Calculated properties

When Mn5Ga6 (Immm) is calculated with TASK, the magnetic moment per atom is 1.48 Bohr magnetons per atom.